DFT results

crystal  symmetry  method  lowest zone-centre optic mode frequency (negative when imaginary) [cm⁻¹]  orientationally averaged electronic relative permittivity εr,∞
trigonal PbZnSSe  No. 156  PBE+U  27.79  7.407